Computed values

formula	symmetry	system	method	remark	result
Mo	Im-3m	ordered alloy with Ir on 1 of 16 Mo sites, neutral Mo15Ir cell of symmetry Pm-3m, in tension along [100], other stresses relaxed	r2SCAN	-	length of the most stretched Mo–Mo bond at 11.2% tensile strain 3.582 Å; length of the most stretched Mo–Mo bond at 12.5% tensile strain 3.632 Å; length of the most stretched Mo–Mo bond at 13.8% tensile strain 3.682 Å; length of the most stretched Mo–Mo bond at 15% tensile strain 3.709 Å
Mo₃Al	Pm3̄n	structure type Cr₃Si, tensile axis ∥ [100], other σij = 0	r2SCAN	past the first instability in r2SCAN	length of the most stretched Mo–Mo bond at 20% tensile strain 2.967 Å; length of the most stretched Mo–Mo bond at 22.5% tensile strain 3.029 Å; length of the most stretched Mo–Mo bond at 25% tensile strain 3.091 Å; length of the most stretched Mo–Mo bond at 27.5% tensile strain 3.153 Å; length of the most stretched Mo–Mo bond at 30% tensile strain 3.215 Å; length of the most stretched Mo–Mo bond at 32.5% tensile strain 3.276 Å